Simulation summary

Cu4HgP2 (P4_2/mnm) | a learned potential, Reuss's bound at 300 K, on a structure that the potential relaxed and DFT didn't | MLIP-predicted bulk modulus (Reuss average) at room temperature: 102.8 GPa
Ba2Pb (Pnma) | a learned potential, Reuss's bound at 300 K, on a structure that the potential relaxed and DFT didn't | MLIP-predicted bulk modulus (Reuss average) at room temperature: 19.8 GPa